| crystal | symmetry | system | functional | dNN(P), bulk, q = +1 [angstrom] | Löwdin charge of P in the bulk, charge state +1 [e] |
|---|---|---|---|---|---|
| SiC | P63mc | P on Si's site at the threading edge (a-type) dislocation, 4H polytype, Burgers vector 1/3⟨11-20⟩, line along [0001], glide plane (1-100), lowest core structure found, one defect per 10.1 Å of line | DFT-r2SCAN | 1.82 | 1.30 |